Simulation summary

Calculations on rock-salt titanium carbide (space group Fm-3m) with r2SCAN yield a Ti-projected mean phonon frequency of 309 1/cm and a C-projected mean phonon frequency of 591 1/cm.
With r2SCAN+rVV10, we obtain for ordered Cd0.5Zn0.5Te (space group Cm) a Cd-projected mean phonon frequency of 98 1/cm, a Zn-projected mean phonon frequency of 135 1/cm and a Te-projected mean phonon frequency of 112 1/cm.
With r2SCAN, we obtain for Ba5Er8Zn4O21 (space group I4/m) a Ba-projected mean phonon frequency of 106 1/cm, an Er-projected mean phonon frequency of 145 1/cm, a Zn-projected mean phonon frequency of 198 1/cm and an O-projected mean phonon frequency of 378 1/cm.
Calculations on La2MnO6 (space group C2/c) with r2SCAN+U yield a La-projected mean phonon frequency of 133 1/cm, a Mn-projected mean phonon frequency of 405 1/cm and an O-projected mean phonon frequency of 393 1/cm.